Simulation summary

With PBEsol on HSE06 geometries, we obtain for the C-S pair (C_N–S_N) in AlN (aluminium nitride) (charge +1, spin 1/2, about Cs symmetry, nucleus: Al with 2 N at 1.84 Å, 1 C at 1.94 Å and 1 S at 2.30 Å, 1.94 Å from the atom with the most spin) a ²⁷Al quadrupolar coupling constant of 18.3 MHz and a net spin within the atom's Voronoi cell of 0.035 electrons.
With r2SCAN on HSE06 geometries, we obtain for C on O's site next to Mg on Al's site in α-Al2O3 (space group R-3c) (charge -1, spin 1, about C1 symmetry, nucleus: Al with 5 O at 1.85 to 2.00 Å and 1 C at 1.93 Å, 1.93 Å from the atom with the most spin) a ²⁷Al quadrupolar coupling constant of -10.1 MHz and a net spin within the atom's Voronoi cell of 0.045 electrons.